Simulation summary

Q: What does PBE give for As₃LaMn₃ [P6₃/mmc, No. 194]?
A: The largest spin moment on one atom is 3.760 μB.

Q: What does PW91 give for calcite-type BCrO₃ (FM state)?
A: The largest spin moment on one atom is 2.830 μB.

Q: What does PBE+U give for GaGdIn₅Pt₃ [Pmmn, No. 59]?
A: The largest spin moment on one atom is 6.940 μB.

Task: estimate the PBE+U result for CdCrMgO₄ [Imma, No. 74].
Answer: largest spin moment on one atom 2.360 μB